Relaxed structures from a DFT study of a Si vacancy near the interface of Al2O3 on Si(001)

They can include metastable forms and reference structures, such as a clean host or a free molecule. Learned potentials proposed many of the starting structures, and made any amorphous part.

A periodic cell (Al54H4O93Si103, charge +2), relaxed in r2SCAN:
254
Lattice="10.8885 0 0 0 10.8885 0 0.0498 0.3116 31.9149" pbc="T T T"
O 1.412 4.224 0.062
O 3.991 7.085 0.129
Si 0.201 5.28 0.539
Si 5.065 5.912 0.537
Si 5.958 10.417 0.505
Si 8.332 2.568 0.552
Si 7.688 8.747 0.648
Si 10.655 0.429 0.683
Si 2.523 3.167 0.714
Si 2.998 8.248 0.724
Si 6.821 1.33 1.845
Si 1.339 6.951 1.816
Si 9.519 4.153 1.886
Si 6.758 6.962 1.854
Si 9.448 9.684 1.883
Si 1.383 1.534 1.975
Si 4.064 4.332 1.991
Si 4.262 9.668 2.021
Si 5.468 2.826 3.157
Si 8.156 5.575 3.173
Si 10.872 8.301 3.175
Si 2.784 0.138 3.254
Si 8.157 0.122 3.348
Si 10.844 2.841 3.333
Si 2.662 5.648 3.316
Si 5.491 8.25 3.386
Si 4.107 1.528 4.603
Si 1.336 4.234 4.643
Si 6.804 4.203 4.556
Si 9.509 6.948 4.564
Si 1.351 9.654 4.571
Si 9.51 1.483 4.689
Si 4.055 6.941 4.686
Si 6.831 9.632 4.71
Si 5.435 0.144 5.993
Si 10.88 0.101 5.988
Si 2.719 2.862 5.971
Si 8.139 2.869 5.991
Si 5.437 5.541 5.97
Si 10.862 5.602 5.969
Si 2.696 8.321 5.992
Si 8.189 8.268 6.018
Si 1.364 1.472 7.319
Si 4.077 4.203 7.344
Si 9.512 4.235 7.329
Si 1.342 6.949 7.344
Si 6.796 6.913 7.341
Si 4.063 9.671 7.347
Si 6.785 1.507 7.365
Si 9.509 9.654 7.379
Si 2.699 0.125 8.712
Si 10.876 2.834 8.664
Si 5.42 2.853 8.729
Si 2.729 5.582 8.696
Si 8.159 5.571 8.709
Si 5.432 8.301 8.696
Si 10.881 8.306 8.711
Si 8.106 0.115 8.751
Si 1.34 4.2 10.01
Si 9.504 6.968 10.043
Si 4.061 1.468 10.067
Si 9.494 1.515 10.052
Si 6.796 4.22 10.063
Si 4.093 6.945 10.066
Si 1.342 9.656 10.079
Si 6.704 9.663 10.154
Si 10.865 5.562 11.339
Si 10.835 0.113 11.44
Si 2.727 2.837 11.402
Si 8.113 2.832 11.438
Si 5.499 5.622 11.433
Si 2.697 8.276 11.424
Si 8.155 8.311 11.445
Si 5.281 0.128 11.575
Si 1.185 1.635 12.673
Si 4.159 4.179 12.689
Si 9.464 4.29 12.688
Si 1.339 6.862 12.704
Si 6.812 1.425 12.841
Si 9.484 9.665 12.837
Si 6.851 6.977 12.855
Si 3.813 9.652 12.978
Si 2.813 5.528 13.988
Si 5.543 2.928 14.132
Si 10.779 2.98 14.097
Si 0.109 8.333 14.068
Si 8.291 5.632 14.239
Si 5.463 8.415 14.154
Si 8.15 11.017 14.306
Si 1.943 9.721 14.741
Si 1.431 4.234 15.337
Si 4.237 6.844 15.294
Si 9.635 1.528 15.553
Si 6.989 4.134 15.579
Si 9.648 7.067 15.611
Si 6.698 9.73 15.731
Si 4.386 1.907 15.835
Si 0.818 0.485 15.998
Si 2.213 2.311 16.51
Si 2.791 8.205 16.485
Si 5.805 5.817 16.683
Si 0.555 5.935 16.712
O 1.541 7.233 16.956
Si 7.99 8.151 17.038
Si 8.141 2.636 17.137
Si 5.675 0.563 17.215
O 6.942 6.893 17.231
H 0.746 10.681 17.326
O 7.141 1.317 17.614
O 3.591 8.823 17.726
H 5.056 5.284 17.833
O 2.115 2.332 18.157
O 0.526 5.183 18.153
O 8.561 8.783 18.386
O 8.464 3.349 18.516
O 5.221 0.446 18.805
Al 1.618 0.895 19.302
Al 0.968 3.684 19.254
O 1.453 10.088 19.255
Al 3.777 8.287 19.384
Al 7.065 0.865 19.538
O 5.473 7.631 19.521
O 8.815 0.594 19.681
O 0.325 2.07 19.665
O 2.428 4.651 19.66
O 5.334 4.749 19.829
Al 1.161 6.094 19.771
O 7.926 5.599 19.873
O 2.276 7.509 19.91
Al 6.254 6.151 20.04
Al 8.679 9.598 19.975
O 10.719 7.264 20.108
Al 7.753 3.776 20.205
O 6.641 2.349 20.319
O 6.938 10.113 20.319
Al 0.88 8.823 20.357
Al 4.412 0.224 20.476
O 2.874 1.087 20.538
O 0.102 4.766 20.479
Al 3.863 4.446 20.618
Al 9.874 1.568 20.688
Al 9.188 6.567 20.733
O 4.293 9.399 20.669
O 10.203 9.65 20.836
Al 6.029 8.676 20.985
O 8.15 8.075 21.093
O 9.142 3.108 21.231
O 4.131 3.048 21.659
O 6.098 6.703 21.753
O 5.302 0.744 21.902
O 3.423 5.556 22.012
O 10.673 0.926 22.091
Al 2.707 2.027 22.051
Al 5.872 2.529 22.083
O 6.97 4.08 22.055
O 1.419 9.234 22.119
O 1.486 3.319 22.197
Al 10.545 4.37 22.157
O 9.119 5.645 22.27
Al 10.661 10.022 22.546
O 6.235 9.156 22.739
Al 4.687 6.495 22.764
O 7.409 1.683 22.913
Al 8.238 8.437 22.889
Al 6.709 10.943 22.918
Al 8.373 3.127 23.017
Al 2.2 4.723 22.993
O 0.743 5.664 23.036
Al 7.277 5.567 23.124
O 10.027 8.317 23.206
O 8.383 10.214 23.246
O 4.007 7.973 23.295
O 2.125 1.066 23.383
Al 2.461 8.786 23.427
O 10.12 3.143 23.523
Al 0.343 1.703 23.678
O 5.334 2.745 23.967
O 5.517 5.559 23.965
Al 0.04 7.008 23.978
O 7.669 7.151 23.959
O 7.975 4.341 24.337
Al 5.014 9.212 24.273
O 10.729 10.83 24.289
O 2.99 4.097 24.408
O 5.8 10.849 24.515
O 1.492 7.877 24.605
O 3.262 9.873 24.617
Al 4.758 4.208 24.703
Al 9.11 10.473 24.861
Al 2.232 0.472 25.12
Al 5.13 1.443 25.098
O 1.045 2.019 25.424
O 10.274 6.156 25.372
Al 8.888 5.067 25.617
O 5.713 8.301 25.65
O 3.502 1.615 25.721
Al 7.396 7.676 25.654
O 8.552 9.038 25.715
Al 2.326 3.173 25.885
O 8.561 0.605 26.206
Al 1.982 8.41 26.26
O 1.499 10.207 26.438
O 4.485 4.345 26.479
O 1.858 4.925 26.54
O 7.726 6.1 26.452
O 5.906 2.035 26.578
O 9.882 4.23 26.836
O 3.471 7.443 26.769
Al 0.289 5.731 26.938
Al 3.397 5.707 27.078
Al 7.368 1.369 27.206
O 0.791 7.506 27.223
Al 5.193 8.116 27.425
Al 8.234 9.749 27.384
Al 4.727 2.86 27.677
O 7.248 8.288 27.695
Al 0.429 10.872 27.719
O 2.737 2.904 27.762
Al 9.683 2.978 28.011
O 9.959 9.725 27.951
O 7.975 2.647 28.198
Al 7.612 6.586 28.182
O 7.058 10.884 28.241
O 10.624 1.518 28.345
O 5.651 6.539 28.263
O 4.676 9.425 28.386
Al 10.632 8.133 28.514
O 9.431 6.884 28.552
O 0.522 5.215 28.703
O 4.434 1.349 28.775
Al 1.915 4.19 28.913
O 3.315 5.286 28.86
O 1.795 10.937 28.941
Al 2.706 1.538 28.963
O 5.596 3.776 28.959
Al 5.449 10.75 29.126
O 7.953 5.219 29.306
Al 5.002 5.399 29.42
Al 7.276 3.632 29.535
Al 9.805 5.402 29.629
O 9.906 3.508 29.706
O 1.651 2.682 29.923
O 0.547 8.572 29.926
Al 10.851 2.065 30.18
Al 1.386 9.943 30.381
O 5.667 10.906 30.855
O 0.372 0.427 31.043
O 5.502 5.554 31.047
O 7.503 3.155 31.164
O 10.263 6.008 31.187
H 8.153 8.673 31.181
O 2.595 9.628 31.526
H 3.402 2.845 31.568
O 9.749 1.974 31.904

A periodic cell (Al54H4O93Si103, charge +2), relaxed in r2SCAN:
254
Lattice="10.8885 0 0 0 10.8885 0 0.0498 0.3116 31.9149" pbc="T T T"
O 1.46 4.222 0.071
O 4.039 7.081 0.14
Si 0.244 5.275 0.544
Si 5.111 5.905 0.546
Si 6.011 10.414 0.505
Si 8.38 2.563 0.562
Si 10.71 0.428 0.698
Si 2.573 3.174 0.733
Si 3.044 8.24 0.743
Si 7.747 8.751 0.671
Si 1.386 6.949 1.841
Si 6.87 1.329 1.861
Si 9.567 4.155 1.901
Si 6.808 6.962 1.867
Si 9.502 9.693 1.914
Si 1.437 1.539 1.993
Si 4.116 4.337 2.016
Si 4.317 9.669 2.025
Si 5.526 2.834 3.182
Si 8.211 5.584 3.193
Si 0.042 8.311 3.206
Si 2.851 0.149 3.268
Si 2.716 5.657 3.349
Si 8.214 0.138 3.377
Si 0.013 2.852 3.354
Si 5.55 8.262 3.406
Si 4.165 1.537 4.632
Si 6.865 4.214 4.582
Si 9.565 6.957 4.594
Si 1.423 9.674 4.591
Si 9.568 1.503 4.724
Si 1.393 4.247 4.681
Si 4.117 6.957 4.726
Si 6.888 9.643 4.74
Si 0.076 0.129 6.009
Si 5.501 0.165 6.028
Si 2.782 2.876 6.004
Si 8.199 2.894 6.026
Si 5.502 5.547 6.003
Si 0.031 5.62 6.008
Si 2.755 8.347 6.03
Si 8.257 8.287 6.05
Si 1.423 1.511 7.374
Si 6.859 1.521 7.406
Si 4.147 4.203 7.388
Si 9.571 4.257 7.379
Si 6.857 6.932 7.377
Si 1.409 6.97 7.386
Si 4.125 9.703 7.395
Si 9.613 9.671 7.393
Si 8.236 0.147 8.746
Si 0.04 2.873 8.726
Si 2.795 5.594 8.72
Si 5.497 8.32 8.73
Si 2.76 0.168 8.769
Si 5.486 2.853 8.785
Si 8.223 5.599 8.756
Si 0.076 8.339 8.767
Si 9.584 1.515 10.126
Si 1.418 4.243 10.073
Si 6.863 4.24 10.109
Si 4.146 6.95 10.102
Si 9.57 7.011 10.101
Si 6.862 9.676 10.107
Si 4.14 1.469 10.167
Si 1.416 9.704 10.155
Si 0.045 5.617 11.402
Si 0.042 0.172 11.535
Si 2.731 2.866 11.463
Si 8.179 2.853 11.471
Si 5.574 5.658 11.472
Si 2.793 8.31 11.468
Si 8.222 8.351 11.498
Si 5.494 10.96 11.536
Si 4.222 4.223 12.738
Si 9.565 4.282 12.731
Si 1.362 7.029 12.818
Si 1.439 1.513 12.906
Si 6.817 1.498 12.871
Si 6.943 6.979 12.915
Si 4.198 9.498 12.929
Si 9.527 9.725 12.907
Si 2.625 5.403 13.866
Si 10.86 2.987 14.118
Si 5.458 2.889 14.22
Si 8.288 5.548 14.238
Si 2.878 10.953 14.179
Si 8.135 0.193 14.303
Si 10.86 8.32 14.252
Si 5.562 8.161 14.43
Si 9.352 1.813 15.524
Si 1.421 4.342 15.48
Si 1.319 9.803 15.485
Si 4.081 1.515 15.594
Si 6.697 4.369 15.569
Si 9.537 6.971 15.688
Si 6.774 9.754 15.757
Si 5.609 6.422 16.201
Si 0.34 0.814 16.368
Si 2.142 2.372 16.569
Si 0.439 5.994 16.859
H 4.353 6.227 16.974
Si 7.986 8.186 17.034
Si 5.566 0.475 17.126
Si 7.829 2.856 17.091
O 6.796 7.027 17.193
O 1.249 7.337 17.436
O 6.901 1.466 17.541
Si 1.949 8.839 17.511
H 0.125 0.495 17.825
O 3.519 8.697 17.824
O 2.191 2.305 18.238
O 0.433 5.059 18.204
O 8.593 8.715 18.422
O 8.322 3.37 18.506
O 5.179 0.336 18.758
O 1.412 9.765 18.882
Al 1.539 0.78 19.148
Al 1.014 3.582 19.252
Al 7.004 0.846 19.445
Al 3.861 8.118 19.438
O 5.557 7.602 19.485
O 8.772 0.578 19.611
O 2.462 4.615 19.577
O 0.324 1.977 19.665
O 5.343 4.713 19.665
Al 1.174 5.978 19.779
O 7.933 5.582 19.867
Al 6.264 6.099 19.963
O 2.293 7.424 19.993
Al 8.672 9.606 19.951
Al 7.675 3.743 20.182
O 10.723 7.139 20.168
O 6.588 2.287 20.305
O 6.923 10.104 20.321
Al 0.862 8.638 20.415
Al 4.412 10.971 20.423
O 2.759 0.779 20.453
Al 3.9 4.354 20.507
Al 9.819 1.556 20.648
O 0.228 4.616 20.551
Al 9.13 6.574 20.743
O 4.316 9.267 20.7
O 10.273 9.638 20.727
Al 6.091 8.606 20.989
O 8.144 8.087 21.104
O 9.082 3.085 21.186
O 4.087 2.889 21.472
O 6.08 6.642 21.702
O 5.227 0.657 21.883
O 10.626 0.89 22.041
Al 2.729 1.813 21.965
Al 5.825 2.444 22.035
O 6.912 4.038 22.021
O 3.447 5.405 21.961
O 1.424 9.183 22.071
Al 10.464 4.363 22.163
O 1.507 3.082 22.313
O 9.094 5.62 22.251
Al 10.657 10.003 22.514
Al 4.66 6.423 22.714
O 6.264 9.086 22.747
O 7.358 1.629 22.867
Al 2.198 4.583 22.949
Al 8.233 8.413 22.918
Al 6.688 10.881 22.886
Al 8.323 3.07 22.984
O 0.753 5.567 23.018
Al 7.243 5.525 23.113
O 10.038 8.259 23.134
O 8.406 10.196 23.208
O 2.165 0.856 23.308
O 3.998 7.912 23.25
Al 2.46 8.74 23.404
Al 0.42 1.74 23.546
O 10.073 3.109 23.466
O 5.278 2.696 23.901
O 5.508 5.524 23.934
Al 0.045 6.944 23.941
O 7.673 7.098 23.953
O 10.766 10.784 24.236
O 7.946 4.289 24.31
Al 5.008 9.14 24.273
O 3.007 4.08 24.398
O 5.77 10.797 24.478
O 1.481 7.824 24.56
Al 4.767 4.169 24.684
O 3.247 9.752 24.672
Al 9.145 10.47 24.829
Al 2.196 0.412 25.081
Al 5.109 1.397 25.062
O 1.07 2.012 25.293
O 10.269 6.1 25.332
Al 8.884 5.008 25.593
O 5.721 8.244 25.637
O 3.482 1.551 25.677
Al 7.413 7.638 25.658
O 8.556 9.023 25.656
Al 2.338 3.131 25.85
O 8.571 0.595 26.165
Al 2.002 8.391 26.209
O 7.738 6.048 26.438
O 1.479 10.183 26.426
O 5.909 2.01 26.529
O 4.51 4.316 26.459
O 1.868 4.882 26.519
O 9.89 4.177 26.807
O 3.48 7.406 26.751
Al 0.296 5.693 26.907
Al 3.403 5.669 27.053
Al 7.374 1.348 27.172
O 0.8 7.473 27.168
Al 8.246 9.723 27.342
Al 5.198 8.076 27.415
O 7.283 8.246 27.641
Al 4.755 2.84 27.666
O 2.757 2.864 27.727
Al 0.444 10.826 27.741
O 9.96 9.689 27.919
Al 9.695 2.941 28.005
O 7.982 2.612 28.186
Al 7.635 6.547 28.17
O 7.07 10.853 28.196
O 10.645 1.484 28.337
O 5.679 6.516 28.264
O 4.71 9.392 28.381
O 9.453 6.85 28.531
Al 10.653 8.1 28.474
O 0.537 5.184 28.673
O 4.465 1.325 28.756
O 3.337 5.249 28.834
Al 2.734 1.512 28.947
Al 1.932 4.16 28.885
O 1.826 10.913 28.937
O 5.621 3.753 28.951
Al 5.479 10.722 29.121
O 7.981 5.188 29.299
Al 5.019 5.376 29.421
Al 7.3 3.603 29.539
Al 9.835 5.376 29.625
O 9.931 3.48 29.692
O 1.682 2.662 29.902
O 0.581 8.57 29.866
Al 10.882 2.045 30.186
Al 1.419 9.92 30.384
O 5.722 10.892 30.846
O 0.413 0.411 31.05
O 5.521 5.538 31.047
O 7.551 3.139 31.168
O 10.319 5.986 31.174
H 8.227 8.678 31.206
O 2.622 9.596 31.528
H 3.442 2.86 31.573
O 9.803 1.973 31.909

A periodic cell (Al54H4O93Si103, charge +2), relaxed in r2SCAN:
254
Lattice="10.8885 0 0 0 10.8885 0 0.0498 0.3116 31.9149" pbc="T T T"
O 1.409 4.218 0.087
O 3.999 7.101 0.15
Si 0.202 5.28 0.545
Si 5.07 5.919 0.54
Si 5.966 10.419 0.511
Si 8.342 2.576 0.553
Si 10.666 0.441 0.677
Si 2.529 3.166 0.722
Si 2.995 8.252 0.747
Si 7.697 8.748 0.659
Si 1.34 6.95 1.833
Si 6.829 1.337 1.851
Si 9.522 4.158 1.903
Si 6.766 6.962 1.863
Si 9.46 9.693 1.883
Si 1.388 1.537 1.984
Si 4.072 4.333 1.992
Si 4.271 9.674 2.045
Si 5.475 2.834 3.166
Si 8.159 5.578 3.191
Si 10.874 8.308 3.185
Si 2.783 0.146 3.27
Si 10.854 2.844 3.345
Si 2.671 5.646 3.322
Si 8.171 0.129 3.351
Si 5.503 8.242 3.402
Si 4.115 1.537 4.617
Si 6.806 4.205 4.575
Si 9.514 6.955 4.579
Si 1.347 9.665 4.583
Si 9.515 1.491 4.705
Si 1.345 4.24 4.656
Si 4.061 6.935 4.701
Si 6.844 9.641 4.719
Si 10.88 0.11 6.014
Si 5.449 0.153 6
Si 2.72 2.869 5.987
Si 8.141 2.873 6.005
Si 5.439 5.536 5.996
Si 10.865 5.603 5.978
Si 2.705 8.335 5.984
Si 8.2 8.27 6.037
Si 1.363 1.491 7.342
Si 9.514 4.239 7.343
Si 1.359 6.968 7.332
Si 4.067 9.679 7.346
Si 6.797 1.501 7.385
Si 4.09 4.184 7.383
Si 6.797 6.921 7.359
Si 9.5 9.673 7.417
Si 2.73 0.145 8.713
Si 10.862 2.842 8.685
Si 2.705 5.588 8.684
Si 8.159 5.573 8.717
Si 5.436 8.324 8.705
Si 10.896 8.293 8.713
Si 8.09 0.13 8.807
Si 5.435 2.818 8.769
Si 1.338 4.225 10.013
Si 9.51 6.977 10.046
Si 4.066 1.436 10.142
Si 9.515 1.498 10.101
Si 6.815 4.205 10.078
Si 4.135 6.93 10.065
Si 1.343 9.721 10.081
Si 6.66 9.664 10.223
Si 2.544 8.13 11.261
Si 2.707 2.88 11.363
Si 5.516 5.596 11.447
Si 10.843 5.565 11.351
Si 8.185 8.338 11.436
Si 10.883 0.158 11.488
Si 8.111 2.815 11.457
Si 5.199 10.947 11.771
Si 4.152 4.162 12.685
Si 9.494 4.241 12.716
Si 1.442 1.511 12.771
Si 1.313 6.87 12.771
Si 6.91 6.96 12.815
Si 9.504 9.686 12.849
Si 6.769 1.453 12.888
Si 3.165 10.989 13.77
Si 2.825 5.517 13.979
Si 10.864 2.934 14.083
Si 10.905 8.297 14.127
Si 5.613 8.449 14.101
Si 5.475 2.91 14.188
Si 8.163 0.161 14.284
Si 8.287 5.583 14.265
Si 1.641 9.685 15.109
Si 4.166 7.022 15.155
Si 1.473 4.194 15.359
Si 4.159 1.459 15.499
Si 9.542 1.629 15.53
Si 6.852 4.217 15.569
Si 9.642 6.966 15.665
Si 6.786 9.708 15.715
Si 0.573 0.543 16.25
Si 2.197 2.252 16.522
Si 5.702 5.96 16.626
Si 2.727 8.18 16.556
Si 0.564 5.835 16.74
O 1.594 7.084 17.05
Si 8.019 8.099 17.029
Si 5.611 0.452 17.115
Si 7.998 2.717 17.074
O 6.88 6.926 17.26
O 6.992 1.389 17.509
H 0.369 10.918 17.637
H 4.801 5.527 17.715
O 3.633 8.744 17.747
O 2.232 2.313 18.174
O 0.488 5.081 18.177
O 8.558 8.78 18.368
O 8.354 3.359 18.477
O 5.193 0.395 18.728
Al 1.057 3.636 19.239
O 1.527 10.033 19.247
Al 1.652 0.853 19.277
Al 7.045 0.883 19.441
Al 3.777 8.268 19.416
O 8.805 0.61 19.595
O 0.353 2.04 19.607
O 2.503 4.646 19.596
O 5.481 7.628 19.55
O 5.407 4.728 19.765
Al 1.189 6.051 19.773
O 7.948 5.618 19.85
O 2.285 7.475 19.943
Al 8.675 9.633 19.938
Al 6.28 6.157 20.026
O 10.726 7.217 20.092
Al 7.691 3.782 20.167
O 6.612 2.319 20.298
Al 0.893 8.79 20.344
O 6.928 10.147 20.282
Al 4.443 0.206 20.435
O 2.905 1.062 20.512
O 0.248 4.686 20.531
Al 9.87 1.591 20.616
Al 3.925 4.432 20.566
Al 9.163 6.618 20.713
O 4.307 9.392 20.678
O 10.21 9.643 20.785
Al 6.052 8.697 20.968
O 8.125 8.109 21.073
O 9.114 3.118 21.163
O 4.162 3.04 21.619
O 6.124 6.651 21.759
O 5.277 0.732 21.904
O 10.674 0.935 22.02
O 6.963 4.071 22.031
O 3.438 5.514 21.983
Al 2.804 1.951 22.051
Al 5.878 2.509 22.064
Al 10.5 4.413 22.148
O 1.418 9.216 22.095
O 9.122 5.671 22.233
O 1.531 3.179 22.321
Al 10.674 10.037 22.506
Al 4.684 6.478 22.744
O 6.253 9.146 22.726
O 7.399 1.678 22.893
Al 8.237 8.451 22.884
Al 6.705 10.938 22.911
Al 8.363 3.123 22.974
Al 2.212 4.673 22.974
O 0.757 5.631 23.028
Al 7.26 5.577 23.099
O 10.03 8.311 23.164
O 8.389 10.226 23.238
O 2.187 0.944 23.334
O 4.013 7.971 23.257
Al 2.46 8.777 23.406
Al 0.43 1.776 23.543
O 10.104 3.158 23.456
Al 0.045 7 23.944
O 7.685 7.152 23.948
O 5.327 2.738 23.955
O 5.521 5.568 23.963
O 10.766 10.841 24.232
O 7.979 4.347 24.303
Al 5.012 9.191 24.27
O 3.018 4.135 24.42
O 5.78 10.837 24.497
O 1.492 7.859 24.575
Al 4.784 4.21 24.703
O 3.246 9.798 24.679
Al 9.155 10.489 24.837
Al 2.202 0.455 25.087
Al 5.12 1.433 25.086
O 1.068 2.052 25.316
O 10.286 6.152 25.347
Al 8.896 5.065 25.589
Al 7.424 7.683 25.642
O 5.734 8.294 25.636
O 3.49 1.59 25.691
O 8.585 9.047 25.693
Al 2.347 3.162 25.853
O 8.579 0.605 26.193
Al 2.011 8.432 26.213
O 7.747 6.102 26.439
O 1.478 10.223 26.43
O 4.521 4.35 26.478
O 5.908 2.024 26.564
O 1.873 4.906 26.57
O 3.49 7.445 26.749
O 9.891 4.231 26.814
Al 0.299 5.744 26.916
Al 3.423 5.711 27.058
Al 7.379 1.369 27.188
O 0.813 7.519 27.191
Al 5.211 8.119 27.411
Al 8.256 9.756 27.361
O 2.768 2.888 27.728
Al 4.753 2.867 27.676
O 7.27 8.293 27.668
Al 0.439 10.871 27.729
Al 9.691 2.985 27.994
O 9.969 9.73 27.957
O 7.983 2.649 28.183
Al 7.632 6.593 28.167
O 7.077 10.887 28.231
O 10.644 1.53 28.327
O 5.674 6.547 28.259
O 4.699 9.426 28.381
O 9.447 6.898 28.547
Al 10.661 8.137 28.495
O 0.524 5.229 28.689
O 4.458 1.355 28.78
Al 1.927 4.201 28.832
O 3.336 5.287 28.838
Al 2.729 1.546 28.95
O 1.813 10.947 28.944
O 5.617 3.782 28.96
Al 5.471 10.751 29.122
O 7.97 5.227 29.297
Al 5.018 5.406 29.411
Al 7.3 3.638 29.528
Al 9.821 5.413 29.62
O 9.912 3.512 29.693
O 1.67 2.709 29.886
O 0.579 8.579 29.907
Al 10.878 2.083 30.16
Al 1.404 9.952 30.382
O 5.677 10.896 30.859
O 0.388 0.446 31.037
O 5.502 5.573 31.044
O 7.516 3.169 31.165
O 10.27 6.003 31.19
H 8.159 8.673 31.192
H 3.392 2.837 31.57
O 2.588 9.64 31.559
O 9.759 1.987 31.909
